Relaxed structures from a DFT study of EtSH adsorbed on hydroxylated α-Al2O3(1-102), with 4.1 terminal OH and 4.1 bridging OH per nm²

They can include metastable forms and reference structures, such as a clean host or a free molecule. Learned potentials proposed many of the starting structures, and made any amorphous part.

A slab (Al60C2H26O100S), relaxed in r2SCAN+rVV10 with the first 65 atoms held:
189
Lattice="10.7983 0 0 0.6738 11.2722 0 0 0 34" pbc="T T F"
H 9.309 0.597 5
H 5.128 2.852 5.002
H 0.938 5.106 5
H 7.551 7.364 5.001
H 3.372 9.616 5.002
O 9.184 0.006 5.743
O 5 2.26 5.744
O 0.815 4.515 5.743
O 7.428 6.771 5.744
O 3.245 9.024 5.744
H 6.199 1.309 6.363
H 2.016 3.564 6.362
H 8.631 5.818 6.363
H 4.444 8.073 6.362
H 11.059 10.328 6.363
O 6.59 0.655 7.027
O 2.405 2.909 7.026
O 9.019 5.164 7.027
O 4.834 7.418 7.027
O 0.65 9.673 7.026
O 1.938 0.255 7.116
O 8.552 2.51 7.116
O 4.368 4.764 7.116
O 10.981 7.018 7.116
O 6.796 9.273 7.116
Al 8.48 0.653 7.254
Al 4.296 2.907 7.255
Al 10.91 5.162 7.255
Al 6.725 7.416 7.255
Al 2.541 9.671 7.255
Al 1.013 1.689 7.575
Al 7.627 3.944 7.575
Al 3.443 6.198 7.575
Al 10.056 8.452 7.575
Al 5.872 10.707 7.576
O 10.252 0.896 8.113
O 4.387 1.123 8.067
O 6.068 3.151 8.114
O 0.202 3.378 8.067
O 1.883 5.405 8.114
O 6.816 5.633 8.067
O 8.497 7.659 8.114
O 2.631 7.887 8.067
O 4.312 9.914 8.114
O 9.245 10.141 8.067
Al 2.867 0.288 8.807
Al 9.481 2.543 8.807
Al 5.297 4.797 8.807
Al 1.112 7.052 8.807
Al 7.726 9.306 8.807
Al 6.195 1.466 8.877
Al 2.01 3.721 8.877
Al 8.624 5.976 8.878
Al 4.439 8.23 8.877
Al 11.053 10.484 8.877
O 7.992 1.322 9.22
O 1.819 1.793 9.235
O 3.807 3.576 9.22
O 8.433 4.047 9.235
O 10.421 5.831 9.22
O 4.249 6.301 9.235
O 6.236 8.085 9.22
O 10.862 8.556 9.235
O 2.051 10.34 9.22
O 6.678 10.811 9.236
O 10.096 2.153 10.535
O 5.912 4.409 10.536
O 1.724 6.665 10.536
O 8.337 8.917 10.541
O 4.159 11.171 10.537
O 5.494 1.719 10.558
O 1.308 3.978 10.555
O 7.921 6.232 10.56
O 3.737 8.486 10.557
O 10.348 10.736 10.557
Al 8.585 0.921 10.901
Al 1.106 2.057 10.929
Al 4.406 3.177 10.899
Al 7.721 4.313 10.929
Al 11.015 5.435 10.9
Al 3.533 6.571 10.928
Al 6.836 7.695 10.905
Al 10.142 8.825 10.931
Al 2.646 9.943 10.901
Al 5.97 11.075 10.934
O 7.099 0.09 11.637
O 1.232 0.346 11.609
O 2.916 2.347 11.626
O 7.843 2.6 11.608
O 9.525 4.604 11.631
O 3.662 4.858 11.606
O 5.342 6.86 11.629
O 10.272 7.113 11.613
O 1.155 9.113 11.63
O 6.093 9.367 11.624
Al 3.048 0.635 12.305
Al 6.354 1.767 12.345
Al 9.652 2.887 12.303
Al 2.171 4.027 12.329
Al 5.468 5.147 12.303
Al 8.781 6.284 12.342
Al 1.278 7.405 12.31
Al 4.601 8.534 12.341
Al 7.896 9.657 12.344
Al 11.213 10.786 12.342
O 4.855 0.534 12.71
O 9.448 0.97 12.678
O 0.664 2.799 12.694
O 5.267 3.228 12.679
O 7.276 5.052 12.704
O 1.081 5.486 12.679
O 3.087 7.305 12.701
O 7.697 7.74 12.697
O 9.705 9.56 12.715
O 3.509 9.991 12.68
O 2.327 0.906 13.991
O 6.954 1.374 14.026
O 8.934 3.156 13.989
O 2.766 3.634 14.011
O 4.752 5.412 13.995
O 9.383 5.886 14.028
O 0.56 7.672 14.008
O 5.19 8.141 14.023
O 1.009 10.396 14.025
O 7.218 9.91 14.061
Al 8.746 1.216 14.359
Al 1.281 2.409 14.419
Al 4.56 3.481 14.355
Al 7.879 4.64 14.425
Al 0.391 5.738 14.357
Al 3.698 6.906 14.423
Al 7.003 8.025 14.384
Al 2.802 10.255 14.353
Al 5.491 0.126 14.451
Al 10.297 9.18 14.454
O 10.561 1.581 15.135
O 4.69 1.806 15.119
O 0.509 4.057 15.119
O 7.118 6.311 15.136
O 2.924 8.565 15.118
O 6.367 3.827 15.169
O 2.182 6.082 15.169
O 8.802 8.306 15.222
O 4.614 10.588 15.166
O 9.559 10.825 15.152
Al 3.139 1.01 15.645
Al 9.752 3.248 15.642
Al 5.553 5.517 15.652
Al 1.367 7.777 15.661
Al 8.908 6.515 15.918
Al 4.664 8.806 15.946
Al 8.04 10.03 15.876
Al 6.459 2.046 15.978
Al 2.277 4.294 15.978
Al 11.334 11.088 15.975
O 6.354 0.205 16.137
O 2.208 2.44 16.111
O 8.821 4.673 16.107
O 4.617 6.944 16.118
O 11.252 9.216 16.14
O 8.358 2.039 16.202
O 4.165 4.298 16.203
O 10.786 6.547 16.217
O 6.535 8.779 16.206
O 2.424 11.062 16.193
H 8.801 1.411 16.865
H 4.566 3.644 16.863
H 0.381 5.887 16.873
H 6.781 8.101 16.862
H 2.8 10.413 16.863
O 10.087 0.594 17.48
O 5.762 2.716 17.493
O 1.575 4.934 17.496
O 4.013 9.437 17.497
O 8.23 6.949 17.562
H 8.564 8.248 18.053
H 9.859 0.017 18.212
H 5.554 2.109 18.203
H 1.423 4.314 18.21
H 8.226 6.223 18.191
H 3.812 8.798 18.181
S 8.74 9.695 18.188
H 6.382 10.18 18.378
H 7.033 0.95 19.131
C 7.203 10.121 19.092
C 6.719 0.165 19.823
H 7.003 9.306 19.79
H 5.784 0.474 20.296
H 7.484 0.086 20.597

A slab (Al60C2H26O100S), relaxed in r2SCAN+rVV10 with the first 65 atoms held:
189
Lattice="10.7983 0 0 0.6738 11.2722 0 0 0 34" pbc="T T F"
H 9.309 0.597 5
H 5.128 2.852 5.002
H 0.938 5.106 5
H 7.551 7.364 5.001
H 3.372 9.616 5.002
O 9.184 0.006 5.743
O 5 2.26 5.744
O 0.815 4.515 5.743
O 7.428 6.771 5.744
O 3.245 9.024 5.744
H 6.199 1.309 6.363
H 2.016 3.564 6.362
H 8.631 5.818 6.363
H 4.444 8.073 6.362
H 11.059 10.328 6.363
O 6.59 0.655 7.027
O 2.405 2.909 7.026
O 9.019 5.164 7.027
O 4.834 7.418 7.027
O 0.65 9.673 7.026
O 1.938 0.255 7.116
O 8.552 2.51 7.116
O 4.368 4.764 7.116
O 10.981 7.018 7.116
O 6.796 9.273 7.116
Al 8.48 0.653 7.254
Al 4.296 2.907 7.255
Al 10.91 5.162 7.255
Al 6.725 7.416 7.255
Al 2.541 9.671 7.255
Al 1.013 1.689 7.575
Al 7.627 3.944 7.575
Al 3.443 6.198 7.575
Al 10.056 8.452 7.575
Al 5.872 10.707 7.576
O 10.252 0.896 8.113
O 4.387 1.123 8.067
O 6.068 3.151 8.114
O 0.202 3.378 8.067
O 1.883 5.405 8.114
O 6.816 5.633 8.067
O 8.497 7.659 8.114
O 2.631 7.887 8.067
O 4.312 9.914 8.114
O 9.245 10.141 8.067
Al 2.867 0.288 8.807
Al 9.481 2.543 8.807
Al 5.297 4.797 8.807
Al 1.112 7.052 8.807
Al 7.726 9.306 8.807
Al 6.195 1.466 8.877
Al 2.01 3.721 8.877
Al 8.624 5.976 8.878
Al 4.439 8.23 8.877
Al 11.053 10.484 8.877
O 7.992 1.322 9.22
O 1.819 1.793 9.235
O 3.807 3.576 9.22
O 8.433 4.047 9.235
O 10.421 5.831 9.22
O 4.249 6.301 9.235
O 6.236 8.085 9.22
O 10.862 8.556 9.235
O 2.051 10.34 9.22
O 6.678 10.811 9.236
O 10.096 2.153 10.535
O 5.912 4.409 10.536
O 1.724 6.665 10.536
O 8.337 8.917 10.541
O 4.159 11.171 10.537
O 5.494 1.719 10.558
O 1.308 3.978 10.555
O 7.921 6.232 10.56
O 3.737 8.486 10.557
O 10.348 10.736 10.558
Al 8.586 0.921 10.901
Al 1.106 2.057 10.929
Al 4.406 3.177 10.899
Al 7.721 4.314 10.929
Al 11.015 5.435 10.9
Al 3.533 6.571 10.928
Al 6.836 7.695 10.905
Al 10.142 8.825 10.931
Al 2.646 9.943 10.901
Al 5.97 11.075 10.934
O 7.098 0.09 11.636
O 1.231 0.346 11.609
O 2.915 2.348 11.626
O 7.844 2.601 11.608
O 9.526 4.605 11.631
O 3.662 4.858 11.607
O 5.342 6.86 11.63
O 10.272 7.113 11.613
O 1.155 9.113 11.631
O 6.093 9.366 11.624
Al 3.048 0.635 12.306
Al 6.354 1.767 12.344
Al 9.652 2.887 12.304
Al 2.171 4.027 12.33
Al 5.468 5.147 12.304
Al 8.781 6.284 12.343
Al 1.277 7.405 12.31
Al 4.6 8.534 12.341
Al 7.896 9.657 12.343
Al 11.213 10.786 12.343
O 4.855 0.534 12.709
O 9.448 0.97 12.678
O 0.664 2.799 12.694
O 5.267 3.229 12.679
O 7.276 5.052 12.705
O 1.081 5.486 12.68
O 3.087 7.305 12.701
O 7.697 7.74 12.697
O 9.705 9.56 12.715
O 3.508 9.99 12.68
O 2.327 0.906 13.992
O 6.955 1.375 14.023
O 8.935 3.157 13.989
O 2.766 3.635 14.012
O 4.752 5.411 13.997
O 9.382 5.887 14.029
O 0.56 7.672 14.008
O 5.19 8.14 14.023
O 1.008 10.396 14.026
O 7.217 9.91 14.059
Al 5.49 0.127 14.448
Al 8.746 1.216 14.36
Al 1.281 2.408 14.42
Al 4.56 3.481 14.355
Al 7.88 4.642 14.427
Al 0.39 5.738 14.357
Al 3.698 6.905 14.423
Al 7.002 8.025 14.383
Al 2.802 10.255 14.353
Al 10.297 9.179 14.455
O 10.562 1.58 15.136
O 4.689 1.807 15.119
O 0.509 4.056 15.119
O 7.118 6.312 15.137
O 2.924 8.565 15.118
O 6.367 3.827 15.169
O 2.183 6.081 15.169
O 8.801 8.309 15.223
O 4.614 10.588 15.167
O 9.558 10.824 15.153
Al 3.139 1.011 15.645
Al 9.751 3.248 15.642
Al 5.554 5.516 15.654
Al 1.366 7.777 15.661
Al 8.908 6.517 15.924
Al 4.663 8.805 15.946
Al 8.037 10.031 15.871
Al 6.46 2.045 15.978
Al 2.276 4.294 15.978
Al 11.333 11.086 15.977
O 6.352 0.206 16.128
O 2.207 2.44 16.112
O 8.821 4.674 16.107
O 4.617 6.943 16.12
O 11.251 9.214 16.142
O 8.359 2.037 16.199
O 4.165 4.297 16.208
O 10.787 6.546 16.216
O 6.534 8.779 16.204
O 2.424 11.062 16.194
H 8.798 1.41 16.866
H 4.556 3.644 16.869
H 0.382 5.887 16.873
H 6.789 8.097 16.856
H 2.8 10.412 16.864
O 10.083 0.586 17.482
O 5.774 2.704 17.498
O 1.576 4.934 17.497
O 4.01 9.434 17.497
O 8.237 6.963 17.561
H 8.541 8.299 18.077
H 9.853 0.012 18.215
H 5.622 2.098 18.224
H 1.424 4.315 18.212
H 8.222 6.241 18.195
H 3.807 8.791 18.178
S 8.666 9.739 18.216
H 6.348 10.385 18.274
C 7.062 10.094 19.043
H 6.315 8.07 19.221
H 7.256 10.959 19.68
C 6.549 8.925 19.859
H 5.631 9.215 20.376
H 7.276 8.602 20.607

A slab (Al60C2H26O100S), relaxed in r2SCAN+rVV10 with the first 65 atoms held:
189
Lattice="10.7983 0 0 0.6738 11.2722 0 0 0 34" pbc="T T F"
H 9.309 0.597 5
H 5.128 2.852 5.002
H 0.938 5.106 5
H 7.551 7.364 5.001
H 3.372 9.616 5.002
O 9.184 0.006 5.743
O 5 2.26 5.744
O 0.815 4.515 5.743
O 7.428 6.771 5.744
O 3.245 9.024 5.744
H 6.199 1.309 6.363
H 2.016 3.564 6.362
H 8.631 5.818 6.363
H 4.444 8.073 6.362
H 11.059 10.328 6.363
O 6.59 0.655 7.027
O 2.405 2.909 7.026
O 9.019 5.164 7.027
O 4.834 7.418 7.027
O 0.65 9.673 7.026
O 1.938 0.255 7.116
O 8.552 2.51 7.116
O 4.368 4.764 7.116
O 10.981 7.018 7.116
O 6.796 9.273 7.116
Al 8.48 0.653 7.254
Al 4.296 2.907 7.255
Al 10.91 5.162 7.255
Al 6.725 7.416 7.255
Al 2.541 9.671 7.255
Al 1.013 1.689 7.575
Al 7.627 3.944 7.575
Al 3.443 6.198 7.575
Al 10.056 8.452 7.575
Al 5.872 10.707 7.576
O 10.252 0.896 8.113
O 4.387 1.123 8.067
O 6.068 3.151 8.114
O 0.202 3.378 8.067
O 1.883 5.405 8.114
O 6.816 5.633 8.067
O 8.497 7.659 8.114
O 2.631 7.887 8.067
O 4.312 9.914 8.114
O 9.245 10.141 8.067
Al 2.867 0.288 8.807
Al 9.481 2.543 8.807
Al 5.297 4.797 8.807
Al 1.112 7.052 8.807
Al 7.726 9.306 8.807
Al 6.195 1.466 8.877
Al 2.01 3.721 8.877
Al 8.624 5.976 8.878
Al 4.439 8.23 8.877
Al 11.053 10.484 8.877
O 7.992 1.322 9.22
O 1.819 1.793 9.235
O 3.807 3.576 9.22
O 8.433 4.047 9.235
O 10.421 5.831 9.22
O 4.249 6.301 9.235
O 6.236 8.085 9.22
O 10.862 8.556 9.235
O 2.051 10.34 9.22
O 6.678 10.811 9.236
O 10.096 2.153 10.535
O 5.912 4.409 10.536
O 1.724 6.665 10.536
O 8.337 8.917 10.541
O 4.159 11.171 10.537
O 5.494 1.719 10.558
O 1.308 3.978 10.555
O 7.921 6.232 10.56
O 3.737 8.486 10.557
O 10.348 10.736 10.558
Al 8.586 0.921 10.901
Al 1.106 2.057 10.929
Al 4.406 3.177 10.899
Al 7.72 4.314 10.929
Al 11.015 5.435 10.9
Al 3.533 6.571 10.928
Al 6.836 7.695 10.905
Al 10.142 8.825 10.931
Al 2.646 9.943 10.901
Al 5.97 11.075 10.933
O 7.098 0.09 11.636
O 1.232 0.346 11.609
O 2.915 2.348 11.626
O 7.844 2.601 11.608
O 9.526 4.605 11.631
O 3.662 4.858 11.607
O 5.342 6.86 11.63
O 10.272 7.113 11.613
O 1.155 9.113 11.631
O 6.093 9.366 11.624
Al 3.048 0.635 12.305
Al 6.354 1.767 12.344
Al 9.652 2.887 12.304
Al 2.171 4.028 12.33
Al 5.468 5.147 12.304
Al 8.781 6.284 12.343
Al 1.277 7.404 12.31
Al 4.6 8.534 12.341
Al 7.896 9.657 12.342
Al 11.213 10.786 12.343
O 4.855 0.534 12.709
O 9.448 0.97 12.678
O 0.664 2.799 12.694
O 5.267 3.229 12.679
O 7.276 5.052 12.704
O 1.081 5.486 12.68
O 3.087 7.305 12.701
O 7.697 7.74 12.697
O 9.705 9.56 12.715
O 3.509 9.99 12.68
O 2.327 0.906 13.992
O 6.955 1.375 14.023
O 8.935 3.157 13.989
O 2.766 3.634 14.012
O 4.751 5.411 13.996
O 9.382 5.887 14.028
O 0.56 7.673 14.008
O 5.19 8.14 14.023
O 1.009 10.396 14.026
O 7.217 9.91 14.059
Al 5.49 0.127 14.447
Al 8.746 1.217 14.359
Al 1.281 2.408 14.42
Al 4.56 3.481 14.354
Al 7.881 4.642 14.426
Al 0.389 5.738 14.358
Al 3.698 6.906 14.423
Al 7.002 8.024 14.383
Al 2.803 10.255 14.354
Al 10.297 9.179 14.455
O 10.562 1.58 15.136
O 4.689 1.807 15.119
O 0.509 4.056 15.12
O 7.117 6.311 15.135
O 2.925 8.565 15.119
O 6.367 3.827 15.169
O 2.183 6.082 15.169
O 8.802 8.309 15.223
O 4.614 10.588 15.167
O 9.558 10.824 15.153
Al 3.139 1.011 15.645
Al 9.752 3.248 15.642
Al 5.555 5.516 15.653
Al 1.366 7.777 15.662
Al 8.906 6.518 15.926
Al 4.665 8.804 15.948
Al 8.036 10.03 15.868
Al 6.46 2.046 15.977
Al 2.276 4.294 15.978
Al 11.334 11.086 15.976
O 6.352 0.205 16.128
O 2.207 2.44 16.112
O 8.821 4.674 16.107
O 4.618 6.942 16.12
O 11.252 9.215 16.142
O 8.358 2.037 16.199
O 4.165 4.297 16.207
O 10.786 6.547 16.216
O 6.536 8.778 16.205
O 2.424 11.061 16.194
H 8.797 1.411 16.865
H 4.556 3.644 16.869
H 0.381 5.887 16.874
H 6.794 8.095 16.855
H 2.8 10.412 16.864
O 10.086 0.588 17.481
O 5.774 2.704 17.498
O 1.576 4.934 17.497
O 4.011 9.433 17.498
O 8.229 6.964 17.559
H 8.542 8.316 18.087
H 9.867 0.018 18.22
H 5.619 2.097 18.222
H 1.422 4.315 18.211
H 8.203 6.238 18.188
H 3.81 8.79 18.179
S 8.67 9.746 18.216
H 6.35 10.388 18.274
C 7.07 10.111 19.044
H 6.339 8.085 19.259
H 7.265 10.986 19.665
C 6.565 8.952 19.881
H 5.645 9.245 20.392
H 7.294 8.649 20.635

A slab (Al60C2H26O100S), relaxed in r2SCAN+rVV10 with the first 65 atoms held:
189
Lattice="10.7983 0 0 0.6738 11.2722 0 0 0 34" pbc="T T F"
H 9.309 0.597 5
H 5.128 2.852 5.002
H 0.938 5.106 5
H 7.551 7.364 5.001
H 3.372 9.616 5.002
O 9.184 0.006 5.743
O 5 2.26 5.744
O 0.815 4.515 5.743
O 7.428 6.771 5.744
O 3.245 9.024 5.744
H 6.199 1.309 6.363
H 2.016 3.564 6.362
H 8.631 5.818 6.363
H 4.444 8.073 6.362
H 11.059 10.328 6.363
O 6.59 0.655 7.027
O 2.405 2.909 7.026
O 9.019 5.164 7.027
O 4.834 7.418 7.027
O 0.65 9.673 7.026
O 1.938 0.255 7.116
O 8.552 2.51 7.116
O 4.368 4.764 7.116
O 10.981 7.018 7.116
O 6.796 9.273 7.116
Al 8.48 0.653 7.254
Al 4.296 2.907 7.255
Al 10.91 5.162 7.255
Al 6.725 7.416 7.255
Al 2.541 9.671 7.255
Al 1.013 1.689 7.575
Al 7.627 3.944 7.575
Al 3.443 6.198 7.575
Al 10.056 8.452 7.575
Al 5.872 10.707 7.576
O 10.252 0.896 8.113
O 4.387 1.123 8.067
O 6.068 3.151 8.114
O 0.202 3.378 8.067
O 1.883 5.405 8.114
O 6.816 5.633 8.067
O 8.497 7.659 8.114
O 2.631 7.887 8.067
O 4.312 9.914 8.114
O 9.245 10.141 8.067
Al 2.867 0.288 8.807
Al 9.481 2.543 8.807
Al 5.297 4.797 8.807
Al 1.112 7.052 8.807
Al 7.726 9.306 8.807
Al 6.195 1.466 8.877
Al 2.01 3.721 8.877
Al 8.624 5.976 8.878
Al 4.439 8.23 8.877
Al 11.053 10.484 8.877
O 7.992 1.322 9.22
O 1.819 1.793 9.235
O 3.807 3.576 9.22
O 8.433 4.047 9.235
O 10.421 5.831 9.22
O 4.249 6.301 9.235
O 6.236 8.085 9.22
O 10.862 8.556 9.235
O 2.051 10.34 9.22
O 6.678 10.811 9.236
O 10.094 2.156 10.535
O 5.907 4.407 10.543
O 1.731 6.662 10.537
O 8.339 8.917 10.536
O 4.158 11.172 10.537
O 5.491 1.723 10.561
O 1.308 3.978 10.557
O 7.918 6.228 10.558
O 3.739 8.482 10.558
O 10.351 10.741 10.554
Al 8.586 0.925 10.899
Al 1.104 2.063 10.927
Al 4.407 3.188 10.906
Al 7.711 4.317 10.931
Al 11.016 5.435 10.901
Al 3.542 6.565 10.934
Al 6.828 7.684 10.902
Al 10.149 8.82 10.929
Al 2.652 9.939 10.899
Al 5.965 11.076 10.929
O 7.096 0.096 11.633
O 1.234 0.349 11.606
O 2.913 2.351 11.629
O 7.842 2.603 11.613
O 9.523 4.605 11.628
O 3.664 4.857 11.624
O 5.343 6.852 11.637
O 10.274 7.11 11.608
O 1.161 9.111 11.626
O 6.087 9.364 11.609
Al 3.038 0.639 12.303
Al 6.35 1.776 12.34
Al 9.646 2.899 12.306
Al 2.171 4.027 12.341
Al 8.782 6.278 12.342
Al 1.295 7.398 12.306
Al 4.598 8.528 12.348
Al 7.896 9.648 12.304
Al 11.216 10.788 12.328
Al 5.465 5.149 12.352
O 4.846 0.545 12.709
O 9.453 0.975 12.674
O 0.657 2.796 12.699
O 5.267 3.229 12.703
O 7.274 5.05 12.716
O 1.078 5.483 12.679
O 3.102 7.297 12.712
O 7.691 7.734 12.679
O 9.707 9.563 12.693
O 3.513 9.992 12.68
O 2.327 0.905 13.996
O 6.959 1.377 14.028
O 8.928 3.162 14.004
O 2.759 3.631 14.021
O 9.375 5.888 14.021
O 0.571 7.671 13.99
O 5.2 8.137 14.026
O 7.179 9.922 13.988
O 1.012 10.399 14.011
O 4.79 5.398 14.067
Al 8.777 1.225 14.349
Al 5.441 0.117 14.423
Al 1.272 2.398 14.418
Al 4.573 3.53 14.394
Al 0.366 5.753 14.35
Al 6.988 7.974 14.365
Al 10.324 9.17 14.419
Al 2.806 10.241 14.356
Al 7.864 4.676 14.457
Al 3.744 6.884 14.457
O 0.492 4.059 15.11
O 8.807 8.344 15.135
O 2.935 8.571 15.122
O 9.552 10.82 15.116
O 10.555 1.573 15.164
O 4.696 1.808 15.161
O 6.373 3.785 15.23
O 2.179 6.082 15.164
O 7.126 6.31 15.157
O 4.61 10.592 15.17
Al 1.385 7.774 15.646
Al 7.996 10.008 15.641
Al 3.121 1.009 15.654
Al 9.737 3.271 15.655
Al 6.507 1.997 15.847
Al 2.216 4.306 15.939
Al 5.624 5.527 15.947
Al 8.897 6.578 15.988
Al 4.707 8.807 15.988
Al 11.323 11.054 15.975
O 6.396 0.169 16.108
O 2.186 2.438 16.117
O 8.824 4.705 16.135
O 4.595 6.974 16.139
O 11.25 9.204 16.111
O 8.363 2.035 16.212
O 4.083 4.286 16.2
O 10.786 6.558 16.194
O 6.608 8.802 16.202
O 2.41 11.063 16.206
H 8.762 1.37 16.864
H 4.273 3.654 16.906
H 0.364 5.909 16.867
H 7.078 8.166 16.863
H 2.813 10.408 16.867
O 9.938 0.426 17.489
O 1.567 4.93 17.49
O 8.293 7.349 17.482
O 4.008 9.493 17.494
O 5.894 2.368 17.602
H 6.106 3.337 17.998
H 7.914 6.74 18.128
H 6.05 1.665 18.241
H 1.369 4.302 18.186
S 6.274 5.14 18.203
H 3.842 8.901 18.228
H 10.468 11.081 18.208
H 3.951 5.785 18.385
C 4.767 5.683 19.101
H 5.367 7.758 19.127
H 4.503 4.896 19.811
C 5.022 6.993 19.826
H 4.109 7.347 20.313
H 5.793 6.879 20.59

A slab (Al60C2H26O100S), relaxed in r2SCAN+rVV10 with the first 65 atoms held:
189
Lattice="10.7983 0 0 0.6738 11.2722 0 0 0 34" pbc="T T F"
H 9.309 0.597 5
H 5.128 2.852 5.002
H 0.938 5.106 5
H 7.551 7.364 5.001
H 3.372 9.616 5.002
O 9.184 0.006 5.743
O 5 2.26 5.744
O 0.815 4.515 5.743
O 7.428 6.771 5.744
O 3.245 9.024 5.744
H 6.199 1.309 6.363
H 2.016 3.564 6.362
H 8.631 5.818 6.363
H 4.444 8.073 6.362
H 11.059 10.328 6.363
O 6.59 0.655 7.027
O 2.405 2.909 7.026
O 9.019 5.164 7.027
O 4.834 7.418 7.027
O 0.65 9.673 7.026
O 1.938 0.255 7.116
O 8.552 2.51 7.116
O 4.368 4.764 7.116
O 10.981 7.018 7.116
O 6.796 9.273 7.116
Al 8.48 0.653 7.254
Al 4.296 2.907 7.255
Al 10.91 5.162 7.255
Al 6.725 7.416 7.255
Al 2.541 9.671 7.255
Al 1.013 1.689 7.575
Al 7.627 3.944 7.575
Al 3.443 6.198 7.575
Al 10.056 8.452 7.575
Al 5.872 10.707 7.576
O 10.252 0.896 8.113
O 4.387 1.123 8.067
O 6.068 3.151 8.114
O 0.202 3.378 8.067
O 1.883 5.405 8.114
O 6.816 5.633 8.067
O 8.497 7.659 8.114
O 2.631 7.887 8.067
O 4.312 9.914 8.114
O 9.245 10.141 8.067
Al 2.867 0.288 8.807
Al 9.481 2.543 8.807
Al 5.297 4.797 8.807
Al 1.112 7.052 8.807
Al 7.726 9.306 8.807
Al 6.195 1.466 8.877
Al 2.01 3.721 8.877
Al 8.624 5.976 8.878
Al 4.439 8.23 8.877
Al 11.053 10.484 8.877
O 7.992 1.322 9.22
O 1.819 1.793 9.235
O 3.807 3.576 9.22
O 8.433 4.047 9.235
O 10.421 5.831 9.22
O 4.249 6.301 9.235
O 6.236 8.085 9.22
O 10.862 8.556 9.235
O 2.051 10.34 9.22
O 6.678 10.811 9.236
O 10.097 2.154 10.535
O 5.91 4.41 10.537
O 1.724 6.664 10.541
O 8.342 8.916 10.538
O 4.155 11.17 10.536
O 5.492 1.723 10.556
O 1.308 3.979 10.558
O 7.922 6.232 10.557
O 3.735 8.483 10.558
O 10.351 10.737 10.558
Al 8.589 0.923 10.899
Al 1.107 2.06 10.93
Al 4.402 3.18 10.9
Al 7.718 4.316 10.929
Al 11.02 5.439 10.904
Al 3.531 6.57 10.93
Al 6.831 7.688 10.901
Al 10.153 8.821 10.932
Al 2.646 9.939 10.901
Al 5.964 11.076 10.93
O 7.099 0.093 11.627
O 1.231 0.346 11.609
O 2.913 2.349 11.629
O 7.846 2.603 11.607
O 9.527 4.605 11.628
O 3.659 4.859 11.611
O 5.34 6.859 11.633
O 10.277 7.113 11.62
O 1.158 9.109 11.636
O 6.089 9.364 11.611
Al 3.038 0.634 12.305
Al 6.355 1.774 12.333
Al 9.654 2.893 12.304
Al 2.168 4.029 12.341
Al 5.464 5.148 12.31
Al 8.785 6.28 12.34
Al 1.283 7.402 12.335
Al 4.599 8.531 12.345
Al 7.903 9.653 12.307
Al 11.213 10.787 12.343
O 4.848 0.543 12.698
O 9.45 0.973 12.679
O 0.663 2.797 12.7
O 5.265 3.231 12.681
O 7.273 5.051 12.702
O 1.084 5.487 12.693
O 3.092 7.306 12.715
O 7.693 7.737 12.681
O 9.71 9.555 12.709
O 3.509 9.987 12.682
O 2.323 0.901 13.992
O 6.95 1.378 14.014
O 8.937 3.158 13.995
O 2.768 3.631 14.022
O 4.748 5.417 14.006
O 9.376 5.885 14.02
O 0.594 7.663 14.045
O 5.194 8.144 14.032
O 7.185 9.923 13.997
O 1.012 10.393 14.026
Al 5.465 0.154 14.425
Al 8.746 1.231 14.355
Al 1.274 2.401 14.427
Al 4.565 3.485 14.36
Al 7.887 4.655 14.427
Al 0.384 5.757 14.379
Al 6.995 7.995 14.358
Al 10.336 9.152 14.443
Al 2.806 10.237 14.36
Al 3.686 6.915 14.452
O 4.694 1.801 15.121
O 0.504 4.051 15.119
O 7.115 6.31 15.125
O 9.549 10.825 15.125
O 10.554 1.572 15.163
O 6.369 3.827 15.169
O 2.189 6.072 15.215
O 8.801 8.334 15.169
O 2.934 8.565 15.154
O 4.622 10.594 15.155
Al 3.136 1.001 15.644
Al 9.745 3.264 15.652
Al 5.556 5.517 15.661
Al 7.996 10.028 15.652
Al 1.395 7.768 15.803
Al 6.462 2.043 15.977
Al 2.281 4.279 15.972
Al 8.871 6.546 15.966
Al 4.722 8.813 15.963
Al 11.318 11.068 15.97
O 6.393 0.186 16.117
O 2.207 2.424 16.11
O 8.806 4.688 16.118
O 4.64 6.952 16.137
O 11.217 9.22 16.135
O 8.35 2.046 16.2
O 4.173 4.29 16.212
O 10.746 6.515 16.196
O 6.608 8.807 16.204
O 2.42 11.052 16.203
H 2.851 10.393 16.84
H 8.745 1.399 16.866
H 4.561 3.635 16.873
H 11.085 5.853 16.859
H 6.988 8.157 16.871
O 9.964 0.482 17.485
O 5.767 2.679 17.499
O 1.587 4.825 17.516
O 8.209 7.193 17.502
O 4.085 9.509 17.485
H 3.789 8.868 18.133
H 5.614 2.056 18.211
H 1.439 4.159 18.188
H 8.057 6.569 18.212
H 10.515 11.211 18.261
S 1.468 7.496 18.514
H 10.808 9.256 18.763
H 2.167 10.555 18.81
H 2.621 7.291 19.174
C 0.831 8.947 19.413
C 1.794 10.078 19.712
H 11.189 8.556 20.332
H 2.651 9.724 20.29
H 1.287 10.84 20.31
